Calculated properties

Compound & Space group & System & Theory & Remark & Result \\
\hline
LiAuCl2 & P4/mmm & - & optB88-vdW & - & m$_e$* 0.28 mₑ \\
SrMgFeH$_6$ & F$\bar{4}$3m, No. 216 & in the unit cell of CaMgFeH$_6$ & GW (G0W0 from PBE) & - & calculated electronic band gap 2.55 eV \\
RuCuAl$_2$ & Cmmm, No. 65 & in the unit cell of CoCuAl$_2$ & PBE & - & calculated electronic band gap 0.00 eV \\
Y$_3$Si$_6$N$_{11}$ & P4bm, No. 100 & +3% equibiaxial strain in (001), other strain components zero & HSE06@PBE & - & calculated E$_g$ (direct) 4.484 eV \\
Al$_2$SeS & P$\bar{6}$m2, No. 187 & - & SevenNet-l3i5+D3(BJ) (machine-learned potential) & without LO-TO splitting & highest phonon wavenumber at q = 0 (without LO–TO splitting) 554 1/cm \\
AlB$_5$N$_6$ & P$\bar{6}$2m, No. 189 & - & r2SCAN+D4 & - & calculated electronic band gap 4.43 eV \\
CuSn$_2$ZnO$_4$ & P4mm, No. 99 & 2 GPa & r2SCAN+D3(BJ) & - & V/N 13.6 Å³/atom \\
Pb$_4$Nb$_2$O$_9$ & P$\bar{3}$m1, No. 164 & 2 GPa & r2SCAN & - & V/N 15.6 Å³/atom \\